DFT results

r²SCAN run on NiPtBi2O8 (No. 10) finished: DOS spin polarization near E_F = 2.27 %, largest local magnetic moment (spin contribution) = 1.279 Bohr magnetons